{"compound": "orthorhombic IrZnGe₂", "space_group": "No. 63", "method": "DFT-r2SCAN", "nearest neighbours (Ge–Ge) [Å]": 2.54, "nearest neighbours (Ir–Zn) [Å]": 2.55}